Calculated properties

LuSc3H4O4Se4 in Cm was studied in BEEF-vdW, where its mean electron effective mass equals 1.26 m_e.
an In3As2Sb(110) slab in Cmc2_1 (8.6 Å thin film) was studied in SevenNet-0+D3(BJ) (machine-learned potential), where its surface energy equals 0.5 J/m2.
Within DFT-PBEsol, a Pt_Ir center in MoIrO6 in P4/mnc (1 of 4 replaced) is found to have a lattice constant a of 5.315 Å, a lattice constant c of 7.521 Å, a mean distance from the doped site to its 6 nearest neighbours of 1.914 Å and a change in volume per atom of 0.369 %.
Within DFT-r2SCAN, a neutral Pd_i center in Ca2Pd3Sb4 in I4/mmm (36 atoms/cell) (remark: doubtful: the result may have an error that comes from the set-up or the analysis) is found to have a largest shift of a host atom of 2.451 Å.
Within DFT-PBEsol, Cs2RbFeF6 in Fm-3m is found to have a largest spin moment on one atom of 4.040 μB.
Pd3Se2 in R3 was studied in DFT-PBEsol, where its density of states within about 0.4 eV of the Fermi level equals 0.372 states/eV per atom.
Ti3Sb in I4/mcm was studied in DFT-r2SCAN, where its density of states within about 0.4 eV of the Fermi level equals 0.979 states/eV per atom.
Within MACE-MPA-0 (machine-learned potential), BaSrUCoO6 in F-43m (remark: doubtful: the cell and its end members may not have kept one structure) is found to have an energy of mixing from Ba2UCoO6 and Sr2UCoO6 in the Fm-3m structure of 3.772 meV/atom.
Within HSE12, a Sr2Ni3(110) slab in Cmce (6.7 Å thin film) (remark: doubtful: it includes the strain energy of another functional's geometry) is found to have a surface energy of 0.9 J/m2.
a PtGaS(100) slab in P2_1 (11.0 Å thin film) was studied in HISS, where its calculated band gap equals 0.7 eV.
The (100) surface of CaGa2Al2 in P4/nmm (6.4 Å film) was studied in DFT-HSE06, where its calculated band gap equals 0.0 eV.
A neutral Va_V center (8-fold site) in Ta3V7Ge6 in P-62m (32 atoms/cell) was studied in DFT-HSE06, where its density of states within about 0.4 eV of the Fermi level equals 0.417 states/eV per atom.
a ZrAu2(110) slab in I4/mmm (12.5 Å thin film) was studied in DFT-r2SCAN, where its mean distance to the nearest neighbour equals 2.892 Å, its distance between the film's outermost nuclei equals 10.12 Å and its shortest distance between two atoms equals 2.871 Å.
Within DFT-PBEsol, Nb2WMo4 in Fmm2 is found to have a density of states within about 0.2 eV of the Fermi level of 0.550 states/eV per atom, a shear modulus (Hill average) of 105.0 GPa, a Young's modulus (Hill average) of 277.4 GPa, a Poisson's ratio (Hill average) of 0.321, a longitudinal speed of sound in a polycrystal of 5.950 km/s and a transverse speed of sound in a polycrystal of 3.058 km/s.
Cl substituting for Te (site 3 of 3) in HfPt2Se3Te3 in Cm (1 in 12) was studied in HSE06+D3(BJ), where its calculated gap between filled and empty levels equals 0.000 eV and its calculated widest gap near the Fermi level equals 0.274 eV.
Within SevenNet-0 (machine-learned potential), a neutral Y-on-Li antisite in Cs2LiYI6 in Fm-3m (40-atom cell, from the pure elements) is found to have a formation energy of 0.3 eV.
Within DFT-r2SCAN, a Ta3Mo(101) slab in P4/nmm (9.4 Å thin film) is found to have a work function of 3.7 eV.
Within vdW-DF-C09, an Au_Ag center in Ag3Sn in Pm-3m (1 of 24 replaced) (remark: doubtful: it includes the strain energy of another functional's geometry) is found to have a substitution energy of -0.1 eV.
The (100) surface of CrAsTe in Pca21 (6.3 Å film) was studied in DFT-r2SCAN, where its largest spin moment on one atom equals 3.243 μB.
MoCuAl10 in P-1 was studied in DFT (LDA), where its density of states within about 0.4 eV of the Fermi level equals 0.496 states/eV per atom.
Bi3InTe6 in Cmc2_1 was studied in DFT-PBEsol, where its volume equals 34 Å³/atom.
Within DFT-HSE06, a Si_Ge center (site 4 of 4) in Y3Fe2Ge7 in P2/m (1 of 14 replaced) is found to have a substitution energy of -0.2 eV.
Within DFT-HSE06, RbKAg2Te2 in P-3m1 is found to have a calculated widest gap near the Fermi level of 1.347 eV and a calculated gap between filled and empty levels of 1.347 eV.
a Ti4InGa(110) slab in C2/m (11.4 Å thin film) was studied in DFT-r2SCAN, where its density of states within about 0.2 eV of the Fermi level equals 0.965 states/eV per atom.